formula, space group, system, theory, remark, result
Hf2Si2O5N2 (amorphous), -, "reaction Hf-N + H2 → Hf-H + H-N of one molecule with one Hf-N bond, at a typical Hf–N linkage of 2.46 Å, target Hf bonded to 5 O and 3 N, leaving N to 1 Si and 3 Hf, with Hf–N–X angles of 94°, 94° and 127°", r2SCAN+rVV10, a learned potential made the glass, zero-point correction to the energy of the molecule beside the bond before it reacts (relative to the free gas and the empty glass) 0.18 eV
"SiMeCl3 adsorbed on Si(111), with one H on each top Si atom", -, "molecular adsorbate, areal density 0.87 nm⁻²", ωB97M-V//r2SCAN+rVV10, not checked against measurements, adsorption energy (negative if bound) -0.35 eV
amorphous SiOCN containing 11 atomic percent hydrogen (modeled as Si40O40N18C10H14), -, "reaction Si-N + H2S → Si-SH + H-N of one molecule with one Si-N bond, at one 1.74 Å bond picked for a low transition state, with the attacked Si bonded to 1 O, 1 N and 2 C, and the leaving N to 1 H and 2 Si at angles of 113° and 121° to the bond", PBE0-D3(BJ) on r2SCAN+rVV10 geometries, the glass is a bond-switching model; the attacked bond doesn't fully break, calculated gap of the cell at Γ (at the transition state) 5.16 eV; calculated gap of the cell at Γ (in the product) 5.62 eV
"Sc-doped GaN (P63mc, 1.39% of Ga sites substituted, 6.1×10²⁰ cm⁻³)", -, "regularly spaced neutral dopants, constrained to the pristine r2SCAN cell, no SO coupling", TASK on r2SCAN geometries, not checked against measurements, "band velocity relative to the undoped band's (corrected for the array's band folding, conduction band, at the level that one electron per dopant would reach) 0.99; spectral weight kept by the unfolded band (conduction band, at the level that one electron per dopant would reach) 99 %; share of the band on Sc (conduction band, at the level that one electron per dopant would reach) 0.5 %; share of the band on the replaced atom before doping (conduction band, at the level that one electron per dopant would reach) 0.5 %"
amorphous SiO2 with one OH group to six Si (modelled as Si36O75H6), -, "reaction Si-O + HBr → Si-Br + H-O of one molecule with one Si-O bond, at one 1.61 Å bond picked for a low product, with the attacked Si bonded to 4 O, and the leaving O to 2 Si at an angle of 141° to the bond, in the product", r2SCAN+rVV10, the glass is a bond-switching model, Bader charge of the attacked Si 3.14 e; Bader charge of the leaving O -1.48 e; Bader charge of the molecule's Br -0.68 e; Bader charge of the transferred H 0.67 e
"SiHCl3(ads) on (Co,Si)-terminated CoSi(100) with CH2CHCH2(ads) already present at 3.4 nm⁻²", -, slab area 1.17 × 10⁻¹⁴ cm² per cell, optB88-vdW//rev-vdW-DF2, "the same calculation in rev-vdW-DF2 missed its lab check on clean surfaces; the layer rearranges into a higher form than its reference, and a lower one may exist", adsorption energy (negative if bound) -0.87 eV
CaF2, Fm-3m, "interstitial hydrogen (H_i), spin magnetic moments of 1 and 0 μB in charge states 0 and -1, respectively", HSE06, one charge is never the lowest (negative U); such values missed their lab check, emission width at 0 K (electron capture at charge 0) 0.72 eV; emission width at 0 K (hole capture at charge -1) 0.74 eV
dissociation of adsorbed CH3C(CH3)C(CH3)CH3 into adsorbed CH3C(CH2)C(CH3)CH3 and H on the Al/Ru-terminated RuAl(110) surface, -, -, optB88-vdW//rev-vdW-DF2, not checked against measurements, reaction energy (each species adsorbed separately) -0.45 eV
bilayer of GaSe-type In2SSe (S-In-In-Se from the bottom) midway between AbbA BccB and AbbA CaaC stacking, -, "stacking listed bottom to top, anions in uppercase", rev-vdW-DF2, not checked against measurements; sensitive to the choice of valence shells, energy relative to AbbA BccB stacking 20.85 meV per unit cell; interlayer spacing between the facing atomic planes 3.111 Å
4H-SiC, -, "magnesium–arsenic defect pair (Mg_Si–As_Si), 4H polytype, charge +1, spin 1, on the hexagonal site of Si and the quasi-cubic site of Si, about Cs symmetry, nucleus: Mg with 4 C at 2.07 to 2.13 Å, part of the defect, 2.13 Å from the atom with the most spin", r2SCAN on HSE06 geometries, the isotropic part lacks core polarization, isotropic ²⁵Mg hyperfine coupling a 4.61 MHz; axial ²⁵Mg hyperfine coupling b (A∥ = a + 2b) 1.60 MHz
gaseous Al(allyl)3, -, name: tris(allyl)aluminium, binary-encounter-Bethe (BEB) theory on Hartree-Fock orbitals with an ωB97M-V threshold, this method missed its lab check, peak total electron-impact ionization cross section 25.2 Å²
β-Ga2O3, C2/m, "chlorine–carbon defect pair (Cl_O–C_O), charge 0, spin 1/2, on the O site with 3 Ga at a mean 1.91 Å and the O site with 4 Ga at a mean 2.01 Å, about Cs symmetry, nucleus: Cl with 3 Ga at 2.21 to 2.49 Å, part of the defect, 2.92 Å from the atom with the most spin", r2SCAN on HSE06 geometries, this charge is never the stable one, quadrupole coupling eQVzz/h of ³⁵Cl -16.6 MHz; net spin on the atom (in its Voronoi cell) 0.009 electrons
bare CoSi2(111) slab whose topmost trilayer is Si–Co–Si, -, "N atom (bonded to N and C, and to Si of the surface) of intact adsorbed benzotriazole, adsorption density 0.91 nm⁻²", PBEsol ΔSCF on r2SCAN+rVV10 geometries, not checked against measurements, "core-level N 1s binding-energy shift (relative to N bonded to N and C in gaseous benzotriazole, after adding the adsorbate-free surface's work function) 0.07 eV"
polar orthorhombic (Pca21) Hf0.5Zr0.5O2 with Sr on 6.25% of the cation sites and compensating vacancies on 3.12% of the O sites, -, "(111) film at +2% biaxial strain, one quasi-random Hf15Zr15Sr2O62 cell", r2SCAN+rVV10, -, mean bond length of O 2.142 Å
reaction Ir(MeCp)(cod)* → Ir(cyclo[CCH2CH2CHCHCH2CH2CH])(MeCp)* + H* on Ir(111) precovered with 7.4 O per nm², -, "1.61 nm² cell, cod: 1,5-cyclooctadiene", optB88-vdW//rev-vdW-DF2, the same calculation in rev-vdW-DF2 missed its lab check on clean surfaces' barriers; it binds differently on the clean surface; the clean surface's value is doubtful, "energy of the transition state less that on the clean surface, both relative to the gas 0.73 eV"
Si0.5Ge0.5(100)-2×1 with one H saturating the dangling bond of each dimer atom, -, "etch step (*Si)SiH3 + *Ge-H → *Si-*Ge + SiH4(g) (SiH4 leaving, with a neighbour's H; once the site has reacted with 2 H2), Si site with initial bond lengths Si–H 1.48, 1.49, 1.49 Å and Si–Si 2.35 Å, 2.35 Å bond cleaved, 1.22 nm² cell", r2SCAN+rVV10, this method missed its lab check on barriers; a lower path may exist; one random arrangement of the alloy, "activation barrier 2.07 eV; overall barrier (largest rise from any state to a later one, desorption included) 2.07 eV"
one chlorine atom introduced into the amorphous Ti35Si22N43 structure, -, "not ZPE-corrected, lowest-energy site of one cell, surrounding Ti atoms at 2.45, 2.55, 2.61 and 2.70 Å", RPBE on rescaled r2SCAN geometries, "not checked against measurements; a site's energy may be too low, if the glass itself settled; a most stable site has a host atom moved to another place, and a lower one may have been missed; a learned potential made the glass", "solution energy at the most stable site (per atom, from Cl2 gas) -0.74 eV"
diffusion of Cl along the coincidence interface between Ir(111) and N-terminated TiN(111), -, "16:13 surface unit cells, twist angle 13.9°, in-plane strain in TiN of 0.8% and 0.8%", r2SCAN, this method missed its lab check; an idealized interface, migration barrier of the pair of substitutional Cl and a vacancy on Ir sites (along [-101]) 2.65 eV; migration barrier of the pair of substitutional Cl and a vacancy on Ir sites (along [1-21]) 2.72 eV; migration barrier of the Cl interstitial or interstitialcy (along [-101]) 1.62 eV; migration barrier of the Cl interstitial or interstitialcy (along [1-21]) 1.62 eV
tetragonal SrTiO3, -, "cadmium on the titanium site (Cd_Ti), charge -1, spin 1/2, about C1 symmetry, nucleus: O with 2 Ti at 2.02 to 2.09 Å, 1 O at 2.24 Å and 2 Sr at 2.64 to 2.80 Å, with the most spin", HSE06, this charge is never the stable one; some of the distortion may be the host's own, net p spin on the atom (in its PAW sphere) 0.424 electrons
gaseous ReCl3, -, name: rhenium trichloride, binary-encounter-Bethe (BEB) theory on G0W0 levels//ωB97X-D3(BJ), not checked against measurements, total electron-impact ionization cross section at 10 eV 0.0880 Å²; total electron-impact ionization cross section at 12 eV 0.505 Å²; total electron-impact ionization cross section at 15 eV 2.57 Å²; total electron-impact ionization cross section at 20 eV 6.58 Å²; total electron-impact ionization cross section at 30 eV 11.5 Å²; total electron-impact ionization cross section at 50 eV 15.2 Å²
aminated monoclinic HfO2(001) with 3.8 bridging NH2 and 3.8 bridging OH per nm², -, "band of the O-H stretch of hydrogen-bonded OH bonded to two Hf (3 modes per cell) at the reacting site before the step N-H* + MoO2Cl2 → N-MoO2Cl* + HCl, computational cell 1.1 nm² in area", PBEsol, such values missed their lab check in r2SCAN+rVV10, harmonic wavenumber (intensity-weighted mean) 2796 cm-1
AlN, -, "sodium on the aluminum site (Na_Al), charge +2, spin 1, about C3v symmetry, nucleus: N with 3 Al at 1.91 Å and 1 Na at 2.28 Å, 3.58 Å from the atom with the most spin", PBEsol on HSE06 geometries, the ground state is unsure; may be spin-contaminated, isotropic ¹⁴N hyperfine coupling a -5.39 MHz; axial ¹⁴N hyperfine coupling b (A∥ = a + 2b) -10.8 MHz; quadrupole coupling eQVzz/h of ¹⁴N 4.34 MHz; net spin on the atom (in its Voronoi cell) -0.462 electrons
GaAlAs2 (space group P-4m2) with 12.5% of the Ga atoms replaced by Mg (1.4×10²¹ cm⁻³), -, "ordered alloy phase, periodic dopants in the neutral charge state, undoped r2SCAN lattice vectors, spin-orbit effects omitted", LAK on r2SCAN geometries, not checked against measurements, Fermi level below the valence band edge (undoped host with as many holes in rigid bands) 0.285 eV; density of states at the Fermi level (undoped host with as many holes in rigid bands) 7.7e+21 per eV per cm³
"fluorinated (0001) surface of α-Al2O3, with 5.1 terminal and 5.1 bridging F per nm²", -, "recoil ejection of F from the surface, F atom 2.33 Å below the topmost atom, with 3 F-Al bonds to the surface, 14.99 eV recoil along the outward surface normal, 1.37 nm² cell, 0 K, single trajectory", r2SCAN molecular dynamics, -, magnetic moment within the F's atomic spheres (at 45.65 fs) 0.48 μB; magnetic moment within the F's atomic spheres (at 58.72 fs) 0.58 μB; magnetic moment within the F's atomic spheres (at 71.16 fs) 0.60 μB